{"formula": "CmP3O9", "sg": "C2221", "xc": "DFT (r2SCAN)", "net moment [μB per formula unit]": 0.00}
{"formula": "Ca3Pd4In2", "sg": "C2/m, no. 12", "xc": "DFT (r2SCAN)", "plasma frequency [eV]": 4.99, "rms Fermi velocity [×10⁵ m/s]": 6.85, "resistivity times mean free path [×10⁻¹⁶ Ω m²]": 14.1, "lowest plasma frequency [eV]": 3.61, "highest plasma frequency [eV]": 6.34, "resistivity times mean free path along best axis [×10⁻¹⁶ Ω m²]": 9.29}
{"formula": "SrCdIn2Cl6", "sg": "P4mm, no. 99", "xc": "r2SCAN+rVV10", "volume [Å³ per atom]": 31.3}
{"formula": "LaGaF", "sg": "R-3m, no. 166", "xc": "DFT (r2SCAN)", "mean electron mass [electron masses]": 0.61}